{"compound": "Au3Cu", "space_group": "Pm-3m", "system": "(311) surface, 7.2 Å film", "method": "r2SCAN", "workfunction [eV]": 4.95}
{"compound": "CeRuSi3", "space_group": "#107", "system": "(100) face, film thickness 10.4 Å", "method": "v2-sregTM", "workfunction [eV]": 4.10}